DFT results

As DB (backed by 2 Ga + 1 In) near the Al2O3/In0.5Ga0.5As(110) interface, 1.1 Å into the In0.5Ga0.5As from interface 2, the lower (110) face of In0.5Ga0.5As against Al2O3, total charge 0, reaction: As-H → bare As + H on a nearby anion
functional: HISS
remark: one path at one site in one model; an end point may not be fully relaxed; more than one step, with one saddle converged; the path dips below its start; not checked against measurements
activation energy of the forward reaction: 0.95 eV

aqueous [Hf(C7H4O3)(H2O)6]²⁺, square antiprismatic, singlet, ligand bound by 1 carboxyl O and 1 phenolic O; ligand, in any protonation state: salicylate
functional: B3LYP-D4/C-PCM with no outer waters
Hf–O_phenolic distance: 2.018 angstrom
Hf-O(carboxy) bond length: 2.091 angstrom
length of the shortest Hf–OH₂ bond: 2.243 angstrom
greatest hafnium–oxygen bond length to an aqua ligand: 2.346 angstrom